formula, functional, remark, adatom migration barrier for hopping in the second most favourable direction [eV]
"lone Au ad-atom directly on InAs(110), with no layer in between", r²SCAN+rVV10, "this method missed its lab check on barriers; the adatom is metastable, as it's lower once it enters or rearranges the surface; a lower route may have been missed; the saddle lies beneath the surface; the program warned about an electronic state", 0.871